First-principles data

Task: estimate the HSE06-D3(BJ)//r2SCAN+rVV10 result for the etch reaction GaF3(s) + Hhfac(g) → GaF2(hfac)(g) + HF(g) of bulk solid phase of GaF3 in R-3c (remark: only r2SCAN+rVV10 has a lab check's verdict).
Answer: overall reaction energy per atom removed 1.71 eV

Q: What does PBEsol on r2SCAN geometries give for a single Ru vacancy in amorphous Ru80P20 (mean of the per-site values) (remark: not checked against measurements; a learned potential made the glass; sites were chosen for an easy hop of the host's atom)?
A: The barrier for a neighbouring Ru atom to hop in is 0.96 eV.

Q: What does r2SCAN meta-GGA give for Cl substituting for Co at the Σ5 (310)[001] symmetric tilt grain boundary in fluorite CoSi2 (substitutional at a Co site 1.2 Å from the GB plane, one solute per 0.89 nm²) (remark: not checked against measurements)?
A: The segregation energy from a substitutional site in bulk CoSi2 (negative if bound) is -0.74 eV.

Q: What does r2SCAN meta-GGA give for an O atom (bonded to 1 In, 1 Ga and 2 Zn; 3.41 Å from the defect) at an O vacancy holding one H (charge +1; as H on metal; the missing O was bonded to 1 In, 1 Ga and 2 Zn; nearest metals Zn at 2.1 Å, Ga at 2.1 Å, In at 2.1 Å, Zn at 2.3 Å and Zn at 3.3 Å) in glassy InGaZnO4 (remark: not checked against measurements; a learned potential made the glass; without the cell's charged background, about 0.2 eV higher per unit of positive charge; with the core hole its sign may differ)?
A: The initial-state O 1s binding-energy shift (relative to its element's mean in the defect-free film) is 0.14 eV and the initial-state O 1s binding-energy shift (relative to the same atom without the defect) is 0.01 eV.

Q: What does DFT (PBEsol) give for Ge (remark: the host's gap nearly or wholly closes in this functional)?
A: The on-site force constant of Ge (in any direction) is 10.9 eV/Å².

Q: What does ωB97M-V//r2SCAN+rVV10 give for the reaction NH2* + PhCOOH → C7H5O2* + NH3 (PhCOOH = benzoic acid) on a-Si3N4 surface bearing 4.3 NH2 groups and 4.3 NH groups per nm² (simulation cell cross-section 1.16 nm²) (remark: not checked against measurements; its edge-sharing tetrahedra may be unusually reactive; one patch of a glass that a learned potential made; the slab has a lower form)?
A: The reaction energy (from the separated reactants to the adsorbed products) is -1.04 eV, the reaction energy (from the separated reactants to the separated products) is -0.72 eV and the desorption energy of the gaseous product is 0.32 eV.

Task: estimate the r2SCAN meta-GGA result for an O atom (bonded to 1 Ga and 3 Zn; 3.58 Å from the defect) at an O vacancy holding two H (charge +2; as one H on metal and a hydroxyl; the missing O was bonded to 1 In, 1 Ga and 2 Zn; nearest metals Ga at 1.9 Å, Zn at 2.0 Å, Zn at 2.2 Å, In at 3.1 Å and Ga at 3.5 Å) in amorphous phase of In-Ga-Zn-O with 1:3:6 cation stoichiometry (remark: not checked against measurements; a learned potential made the glass; without the cell's charged background, about 0.2 eV higher per unit of positive charge; with the core hole its sign may differ).
Answer: initial-state O 1s binding-energy shift (relative to its element's mean in the defect-free film) 0.80 eV and initial-state O 1s binding-energy shift (relative to the same atom without the defect) 0.25 eV

Q: What does HSE06 on r2SCAN geometries give for a Zn atom (bonded to 5 O; to 4 O without the defect; 2.51 Å from the defect) at interstitial H (charge +1; as a hydroxyl; nearest metals In at 2.5 Å, Zn at 2.5 Å, Zn at 2.5 Å, Ga at 2.9 Å and In at 3.2 Å) in amorphous In-Ga-Zn oxide (In:Ga:Zn = 1:1:2) (remark: such values missed their lab check; a learned potential made the glass)?
A: The quadrupole coupling C_Q of ⁶⁷Zn is -20.1 MHz.

Task: estimate the PBEsol on r2SCAN geometries result for the IDB*-type inversion domain boundary on the (10-10) plane of ZnO in #186 (3% out-of-plane compression, with work against the resulting constant stress counted in the energy) (remark: not checked against measurements).
Answer: fault energy 203 mJ/m²

Task: estimate the PBEsol ΔSCF on HSE06 geometries result for an added N atom (bonded to 2 Si at 1.63 Å with an angle of 140°; 0.1 Å into the Si0.5Ge0.5 from the interface) at an O vacancy with added N (charge -1; 0.1 Å into the Si0.5Ge0.5 from the interface) in a stack of SiO2 on Si0.5Ge0.5(001) strained to Si (remark: atoms' shifts narrowly missed their lab check; one small model of the interface; the alloy is an ordered stand-in; includes a wider rearrangement of the stack; atoms move off their sites).
Answer: core-level N 1s binding energy (from the valence band maximum of Si0.5Ge0.5, calibrated to one measured line) 395.47 eV

Task: estimate the RPBE ΔSCF on r2SCAN+rVV10 geometries result for a surface Ir atom (bonded to 9 Ir, and to Cl of the adsorbate; level with the adsorbate-free surface's top heavy atom; one of 6 alike) beside reacted PCl3 (split into ClP (on Ir) and 2 × Cl (on Ir)) on Ir(111) (clean surface) (at a coverage of 0.98/nm²) (remark: its lab check passed, but had no case like this; other products may be lower).
Answer: core-level Ir 4f7/2 binding energy (from the Fermi level, calibrated to one measured line) 60.50 eV and core-level Ir 4f7/2 binding-energy shift (relative to the substrate's own line) -0.30 eV

Q: What does ωB97M-V/SMD//B3LYP-D4 give for acidic Zr–N hydrolysis of ZrF3-NHZr(OH)3 (oxidized Zr nitride surface cluster) with H3O⁺(aq) (3 additional explicit water molecules, 1 M etchant, hydrolysis) (remark: this method missed its lab check; the metal has fewer neighbors than in many solids, so may react far more easily than its film; the metal may hold too few waters; ωB97M-V's barriers on metals are below measured ones; forms with a further bridge, which can be much lower, were left out)?
A: The gas-phase electronic part of the Gibbs energy barrier at 25 °C is 42.4 kJ/mol, the continuum solvation part of the Gibbs energy barrier at 25 °C is 7.7 kJ/mol, the zero-point part of the Gibbs energy barrier at 25 °C is -1.0 kJ/mol, the thermal enthalpy part of the Gibbs energy barrier at 25 °C is -1.3 kJ/mol and the entropic (-TΔS) part of the Gibbs energy barrier at 25 °C is 4.3 kJ/mol.

Q: What does rev-vdW-DF2 give for an ordered monolayer of the silanetriol C8H20O3Si (O-H* + R-Si(OH)3 → O-Si(OH)2R* + H2O, R = octyl) on α-quartz SiO2(0001) with 9.7 geminal silanols per nm² (4.87 molecules per nm², 1 per cell) (remark: this kind of calculation missed its lab check; such tilts were far too large; the silanes aren't cross-linked)?
A: The tilt of the tails from the surface normal is 3 degrees.

Q: What does DFT (PBEsol) give for a single Ti adatom on clean Si(100)-p(2×2) with buckled dimers (unreacted with the surface) (remark: the same calculation in r2SCAN+rVV10 missed its lab check)?
A: The binding energy against the free atom (positive if bound) is 5.98 eV.

Q: What does r2SCAN+rVV10 give for rutile TiO2 with 4 interstitial H and 1 Ti vacancy in 16 formula units (most stable configuration found, cell and ions fully relaxed, C2/m symmetry) (remark: not checked against measurements)?
A: The share of O in the valence band edge is 0.96 and the share of Ti in the conduction band edge is 0.96.

Q: What does CCSD(T)//PBE0-D3(BJ) give for the gas-phase reaction Pd(PMe3)2 → Pd(PMe3) + PMe3 (remark: not checked against measurements)?
A: The bond dissociation enthalpy at 298 K is 165.4 kJ/mol.

Q: What does ωB97M-V//ωB97X-D3(BJ) give for gaseous CoH(CO)4 (name: tetracarbonylhydridocobalt) (remark: not checked against measurements; the double hybrid and the other functionals disagree)?
A: The vertical ionization energy is 8.53 eV and the adiabatic electron affinity (the anion is rearranged) is 0.36 eV.

Q: What does r2SCAN+rVV10 give for Zr_Ge in alpha-GeTe (remark: the spin is unsure)?
A: The unpaired electrons (charge +2) is 0.0, the unpaired electrons (charge +1) is 1, the unpaired electrons (charge 0) is 0.0 and the local moment on the Zr atom (charge +1, in its PAW sphere) is 0.26 μB.

Q: What does r2SCAN meta-GGA give for Al at the Σ9 (114)[1-10] symmetric tilt grain boundary in bcc Mo (substituting for Mo 2.9 Å from the boundary plane, one solute atom per 0.84 nm²) (remark: this method missed its lab check)?
A: The segregation energy from a substitutional site in bulk Mo (negative if bound) is -0.03 eV.

Task: estimate the ωB97M-V/SMD//B3LYP-D4 result for the aqueous cleavage of the Ge-Si bond of Ge(SiH3)(OH)2-SiH3 (a cluster model of SiGe) by HO2⁻ (keeping its O-O bond) (3 further explicit waters, etchant at 1 mol/L, associative path) (remark: this method missed its lab check; the change with temperature is unreliable; ωB97M-V's barriers for Ge and SiGe are far above those from measured etch rates).
Answer: Gibbs energy barrier at 80 °C (largest rise from the reactants or any minimum reached first) 98.1 kJ/mol and log10 of the Eyring rate per bond in s⁻¹ (80 °C, 1 mol/L of etchant) -1.6

Task: estimate the ωB97X-D3(BJ) result for gaseous GaMe2(NiPr2)⁺ (doublet, cation of: (diisopropylamido)dimethylgallium).
Answer: zero-point energy 7.285 eV

Q: What does rev-vdW-DF2//r2SCAN+rVV10 give for the reaction HfCp(OMe)3 → C8H13HfO3* + H* (by C-H scission; HfCp(OMe)3 = (cyclopentadienyl)trimethoxohafnium) at a full inhibitor layer of aniline (bound by aniline → C6H6N* + ½ H2; 1.9 per nm²) on bare Ru(0001) slab (simulation cell cross-section 1.57 nm²) (remark: not checked against measurements)?
A: The transition-state energy (relative to the separated reactants) is -0.40 eV, the activation barrier (from the adsorbed state) is 0.40 eV, the shift of the transition-state energy by the inhibitor (inhibited less uninhibited surface, each at its best site) is 1.44 eV and the reaction energy (from the separated reactants to the adsorbed products) is -1.21 eV.

Task: estimate the rev-vdW-DF2 result for Hf(NH)F3 adsorbed on the Hf/N-terminated HfN(100) surface.
Answer: net Bader charge on the adsorbate -1.12 e, work function change on adsorption (one adsorbate per 1.03 nm²) 0.18 eV and highest harmonic wavenumber of the adsorbate 3454 cm-1

Task: estimate the r2SCAN meta-GGA result for an O atom (bonded to 1 In, 1 Ga and 1 Zn; 3.56 Å from the defect) at interstitial H (charge +1; as a hydroxyl; nearest metals In at 2.6 Å, In at 2.7 Å, In at 2.7 Å, Zn at 2.9 Å and Ga at 3.0 Å) in amorphous phase of In-Ga-Zn-O with 3:1:2 cation stoichiometry (remark: such values missed their lab check; a learned potential made the glass; the structure isn't a minimum in HSE06).
Answer: quadrupole coupling C_Q of ¹⁷O 3.93 MHz and field-gradient asymmetry η 0.58